Calculated properties

We ran r2SCAN meta-GGA on IrAuIn4 in P4/mmm and found that its states at the Fermi level per eV per atom of its element (Ir 5d) is 0.65, its states at the Fermi level per eV per atom of its element (Au 5d) is 0.081, its states at the Fermi level per eV per atom of its element (In 5s) is 0.071 and its states at the Fermi level per eV per atom of its element (In 5p) is 0.39.
We ran r2SCAN meta-GGA on Pd4Ag3Au2 in C2/m and found that its states at the Fermi level per eV per atom of its element (Pd 4d) is 0.39, its states at the Fermi level per eV per atom of its element (Ag 4d) is 0.054 and its states at the Fermi level per eV per atom of its element (Au 5d) is 0.084.
We ran r2SCAN meta-GGA on RbAu2Pb2 in C2/m and found that its states at the Fermi level per eV per atom of its element (Au 5d) is 0.074, its states at the Fermi level per eV per atom of its element (Pb 6s) is 0.021 and its states at the Fermi level per eV per atom of its element (Pb 6p) is 0.57.
We ran r2SCAN meta-GGA on RhPt5 in P4/mmm and found that its states at the Fermi level per eV per atom of its element (Rh 4d) is 1.55 and its states at the Fermi level per eV per atom of its element (Pt 5d) is 1.38.
We ran r2SCAN meta-GGA on Sr3Zn2Sn4 in C2/m and found that its states at the Fermi level per eV per atom of its element (Sr 4d) is 0.35, its states at the Fermi level per eV per atom of its element (Zn 3d) is 0.004, its states at the Fermi level per eV per atom of its element (Sn 5s) is 0.027 and its states at the Fermi level per eV per atom of its element (Sn 5p) is 0.15.
We ran r2SCAN meta-GGA on La12Al5Sn in Immm and found that its states at the Fermi level per eV per atom of its element (La 5d) is 0.92, its states at the Fermi level per eV per atom of its element (La 4f) is 0.082, its states at the Fermi level per eV per atom of its element (Al 3p) is 0.39, its states at the Fermi level per eV per atom of its element (Sn 5s) is 0.013 and its states at the Fermi level per eV per atom of its element (Sn 5p) is 0.17.
We ran r2SCAN+U+rVV10 on Mn3BrCl7 in P3m1 and found that its states at the Fermi level per eV per atom of its element (Mn 3d) is 0.84, its states at the Fermi level per eV per atom of its element (Br 4p) is 0.23 and its states at the Fermi level per eV per atom of its element (Cl 3p) is 0.63.
When Ag4Br5F2 in C2/m is calculated with r2SCAN+rVV10, the states at the Fermi level per eV per atom of its element (Ag 4d) is 0.47, the states at the Fermi level per eV per atom of its element (Br 4p) is 0.50 and the states at the Fermi level per eV per atom of its element (F 2p) is 0.23.
We ran r2SCAN meta-GGA on LaMg2GaSi in I4mm and found that its states at the Fermi level per eV per atom of its element (La 5d) is 0.84, its states at the Fermi level per eV per atom of its element (La 4f) is 0.098, its states at the Fermi level per eV per atom of its element (Ga 4s) is 0.075, its states at the Fermi level per eV per atom of its element (Ga 4p) is 0.39 and its states at the Fermi level per eV per atom of its element (Si 3p) is 0.23.
We ran r2SCAN+rVV10 on YbSe4Br6 in P-1 and found that its states at the Fermi level per eV per atom of its element (Yb 5d) is 0.039, its states at the Fermi level per eV per atom of its element (Yb 4f) is 3.18, its states at the Fermi level per eV per atom of its element (Se 4p) is 0.22 and its states at the Fermi level per eV per atom of its element (Br 4p) is 0.20.
When Pd4AuZn3 in P4/mmm is calculated with r2SCAN meta-GGA, the states at the Fermi level per eV per atom of its element (Pd 4d) is 0.14, the states at the Fermi level per eV per atom of its element (Au 5d) is 0.064 and the states at the Fermi level per eV per atom of its element (Zn 3d) is 0.009.
When Ca2RhPtSn4 in Amm2 is calculated with r2SCAN meta-GGA, the states at the Fermi level per eV per atom of its element (Ca 3d) is 0.24, the states at the Fermi level per eV per atom of its element (Rh 4d) is 0.43, the states at the Fermi level per eV per atom of its element (Pt 5d) is 0.20, the states at the Fermi level per eV per atom of its element (Sn 5s) is 0.083 and the states at the Fermi level per eV per atom of its element (Sn 5p) is 0.30.
We ran r2SCAN meta-GGA on MnCoNi2 in P4/mmm and found that its states at the Fermi level per eV per atom of its element (Mn 3d) is 0.21, its states at the Fermi level per eV per atom of its element (Co 3d) is 0.58 and its states at the Fermi level per eV per atom of its element (Ni 3d) is 0.40.
We ran r2SCAN meta-GGA on MnPt2Cu6 in C2/m and found that its states at the Fermi level per eV per atom of its element (Mn 3d) is 0.26, its states at the Fermi level per eV per atom of its element (Pt 5d) is 0.28 and its states at the Fermi level per eV per atom of its element (Cu 3d) is 0.11.
When Sc3Pd4Sn4 in Immm is calculated with r2SCAN meta-GGA, the states at the Fermi level per eV per atom of its element (Sc 3d) is 1.00, the states at the Fermi level per eV per atom of its element (Pd 4d) is 0.38, the states at the Fermi level per eV per atom of its element (Sn 5s) is 0.028 and the states at the Fermi level per eV per atom of its element (Sn 5p) is 0.56.
When La3Au5Zn6 in Immm is calculated with r2SCAN meta-GGA, the states at the Fermi level per eV per atom of its element (La 5d) is 0.94, the states at the Fermi level per eV per atom of its element (La 4f) is 0.12, the states at the Fermi level per eV per atom of its element (Au 5d) is 0.056 and the states at the Fermi level per eV per atom of its element (Zn 3d) is 0.007.
We ran r2SCAN meta-GGA on Zr3PdPt2ZnIn2 in Amm2 and found that its states at the Fermi level per eV per atom of its element (Zr 4d) is 0.43, its states at the Fermi level per eV per atom of its element (Pd 4d) is 0.10, its states at the Fermi level per eV per atom of its element (Pt 5d) is 0.12, its states at the Fermi level per eV per atom of its element (Zn 3d) is 0.005, its states at the Fermi level per eV per atom of its element (In 5s) is 0.018 and its states at the Fermi level per eV per atom of its element (In 5p) is 0.23.
We ran r2SCAN meta-GGA on Hf7Co2Sn2 in Imm2 and found that its states at the Fermi level per eV per atom of its element (Hf 5d) is 0.89, its states at the Fermi level per eV per atom of its element (Co 3d) is 0.58, its states at the Fermi level per eV per atom of its element (Sn 5s) is 0.020 and its states at the Fermi level per eV per atom of its element (Sn 5p) is 0.25.
When BiIrTe in P21/c is calculated with r2SCAN+rVV10, the states at the Fermi level per eV per atom of its element (Bi 6s) is 0.019, the states at the Fermi level per eV per atom of its element (Bi 6p) is 0.095, the states at the Fermi level per eV per atom of its element (Ir 5d) is 0.14, the states at the Fermi level per eV per atom of its element (Te 5s) is 0.020 and the states at the Fermi level per eV per atom of its element (Te 5p) is 0.096.
When La8PdGa2 in C2/m is calculated with r2SCAN meta-GGA, the states at the Fermi level per eV per atom of its element (La 5d) is 0.76, the states at the Fermi level per eV per atom of its element (La 4f) is 0.090, the states at the Fermi level per eV per atom of its element (Pd 4d) is 0.15, the states at the Fermi level per eV per atom of its element (Ga 4s) is 0.022 and the states at the Fermi level per eV per atom of its element (Ga 4p) is 0.23.
When V2CuAl in I4/mmm is calculated with r2SCAN meta-GGA, the states at the Fermi level per eV per atom of its element (V 3d) is 0.78, the states at the Fermi level per eV per atom of its element (Cu 3d) is 0.13 and the states at the Fermi level per eV per atom of its element (Al 3p) is 0.18.
We ran r2SCAN meta-GGA on Cr5Te4Se4 in C2/m and found that its states at the Fermi level per eV per atom of its element (Cr 3d) is 0.25, its states at the Fermi level per eV per atom of its element (Te 5s) is 0.012, its states at the Fermi level per eV per atom of its element (Te 5p) is 0.48 and its states at the Fermi level per eV per atom of its element (Se 4p) is 0.30.
When Hf3NiCu2 in Cmmm is calculated with r2SCAN meta-GGA, the states at the Fermi level per eV per atom of its element (Hf 5d) is 1.40, the states at the Fermi level per eV per atom of its element (Ni 3d) is 0.62 and the states at the Fermi level per eV per atom of its element (Cu 3d) is 0.21.
We ran r2SCAN meta-GGA on Ni3As2Se2 in C2/m and found that its states at the Fermi level per eV per atom of its element (Ni 3d) is 0.62, its states at the Fermi level per eV per atom of its element (As 4s) is 0.085, its states at the Fermi level per eV per atom of its element (As 4p) is 0.37 and its states at the Fermi level per eV per atom of its element (Se 4p) is 0.48.